[PET-OMat-S (machine-learned potential)] K3TeO4F (P-43m): cell volume per atom = 21.2 Å^3/atom
[PBEsol] ZrVCu2Ge4 (P4mm): cell volume per atom = 14.9 Å^3/atom
[AM05] MgZnMo2O8 (P2), +1.5% shear strain between [010] and [001] (remark: doubtful: the differences between the cells may be largely numerical noise or rounding): conduction-band effective mass = 1.30 m_e
[rev-vdW-DF2] C34H20F4O2 (P-1) (remark: doubtful: the result may have an error that comes from the set-up or the analysis): conduction-band effective mass = 2.66 m_e
[HSE06] SnGe5SeTe5 (Pm): calculated VBM–CBM gap = 0.73 eV
[r2SCAN+SOC] SrCa3Pt2Pd (R-3m), R-3m order with 50% unlike pairs (remark: doubtful: it includes the strain energy of another functional's geometry): formation energy from the elements = -0.76 eV per atom
[MN15] Ga3PAs2 (I-4m2): calculated VBM–CBM gap = 2.98 eV
[HSE06+D3(BJ)] C16H4Cl4N4 (P-1), +0.5% biaxial strain in the (001) plane: calculated VBM–CBM gap = 2.34 eV
[AM05] Hf3TiC2S2 (P-6m2): near-Fermi-level density of states (DOS, window half-width ≈ 0.4 eV) = 0.237 states/eV per atom
[PET-OMat-S (machine-learned potential)] SnMnS3 (P21/m): cell volume per atom = 23.3 Å^3/atom
[rev-vdW-DF2] Bi4S3 (R-3m), on the lattice of Sb4S3: near-Fermi-level density of states (DOS, window half-width ≈ 0.4 eV) = 0.206 states/eV per atom
[optB86b-vdW] ZrHfCu (I4mm) (remark: doubtful: it includes the strain energy of another functional's geometry): formation energy from the elements = -0.16 eV per atom
[PBEsol] NaIn3 (Pm-3m): ν_H = 0.309, longitudinal sound velocity v_l (polycrystalline) = 2.989 km/s, transverse wave speed c_T in a polycrystalline solid = 1.571 km/s, Debye temperature from elastic wave velocities = 179.8 K
[r2SCAN] tantalum pentoxide (C2/m) (remark: doubtful: it relaxed to a cell whose proportions differ from the given one's by over 8%): onset of the high-absorption region (α ≥ 10/μm) = 4.261 eV, R at 589 nm = 11.27 %, refractive index at 589 nm = 2.011, k at 589 nm = 0.000, refractive index at 193 nm = 2.282, k at 193 nm = 1.112; vs lab value: Ta2O5 (phase not stated): refractive index = 2.28 (at 400 nm)
[r2SCAN] lithium pertechnetate (Cmcm), on the lattice of LiMnO4: calculated VBM–CBM gap = 3.18 eV
[r2SCAN] K2TiBr4I2 (C2/m), at 3 GPa (remark: doubtful): conduction-band effective mass = 1.46 m_e
[r2SCAN+D3(BJ)] Ga4TeSe3 (Cm): cell volume per atom = 26.2 Å^3/atom
[HSE06+D3(BJ)] TiPtS2Se2 (Pm): calculated VBM–CBM gap = 0.84 eV
[r2SCAN] rhodium, +2.4% uniaxial strain along [111]: near-Fermi-level density of states (DOS, window half-width ≈ 0.2 eV) = 1.306 states/eV per atom, Fermi-surface average of v_F = 6.094 10⁵ m/s, elastic strain energy = 11.79 meV per atom, longitudinal stress in uniaxial tension (+) or compression (−) = 10.97 GPa
[PBEsol] SrCaY4O8 (Amm2), +2.4% biaxial strain in the (001) plane: elastic strain energy = 10.93 meV per atom, average in-plane stress (σ_xx + σ_yy)/2 (tensile > 0) = 5.157 GPa
[r2SCAN] Fe3CoPd2Ni6 (P4mm), +1.5% biaxial strain in the (110) plane, other dimensions held: magnetic moment = 1.37 μB per atom
[TPSSh] C2Cl4N3P (Cmcm): calculated VBM–CBM gap = 4.53 eV
[PBEsol+DMFT] Sc2MnVO6 (R3): highest long-lived on-site d-electron moment in the paramagnetic (PM) phase = 4.734 μ_B, maximum short-time (τ = 0) d-shell moment = 4.763 μ_B
[PBEsol] InSiO3 (P-31m), -3% uniaxial strain along [1-100], other dimensions held: conduction-band effective mass = 0.33 m_e
[PET-OMat-S (machine-learned potential)] Ta4Ga3Al (Pmm2): VRH shear modulus G = 61.56 GPa, Hill-averaged Young's modulus = 163.4 GPa, ν_H = 0.327, longitudinal sound velocity v_l (polycrystalline) = 4.469 km/s, transverse wave speed c_T in a polycrystalline solid = 2.264 km/s, Debye temperature from elastic wave velocities = 296.2 K
[LDA] Ba2Li2STeF2 (P4mm) (remark: doubtful: it includes the strain energy of another functional's geometry): formation energy from the elements = -2.64 eV per atom
[rev-vdW-DF2] Mo3SSe5 (Cm), +1.5% biaxial strain in the (001) plane: reciprocal of the direction-averaged inverse hole effective mass = 0.974 m_e, elastic strain energy = 2.892 meV per atom, average in-plane stress (σ_xx + σ_yy)/2 (tensile > 0) = 1.631 GPa
[PBEsol] Cs2KVBr6 (Fm-3m), no spin (remark: doubtful: the average over energy may be far from the value at the Fermi level itself, and can even change the other way): near-Fermi-level density of states (DOS, window half-width ≈ 0.4 eV) = 0.820 states/eV per atom
[PBEsol] FeNi5 (Pmmm), +1.12% shear strain between [001] and [010]: near-Fermi-level density of states (DOS, window half-width ≈ 0.2 eV) = 1.150 states/eV per atom, DOS spin polarization near E_F = -70.46 %, highest spin moment of any atom = 2.639 μ_B, elastic strain energy = 0.619 meV per atom, shear component of the stress tensor = 1.709 GPa
[PBEsol] ZrV2Se4 (Cm): cell volume per atom = 19.2 Å^3/atom
[r2SCAN] Nb2FeIr (P4/mmm), on the lattice of Hf2FeIr: near-Fermi-level density of states (DOS, window half-width ≈ 0.2 eV) = 0.816 states/eV per atom, Fermi-surface average of v_F = 4.003 10⁵ m/s, DOS spin polarization near E_F = 1.75 %, highest spin moment of any atom = 2.806 μ_B
[vdW-DF-cx] LaPd5 (F-43m): calculated VBM–CBM gap = 0.00 eV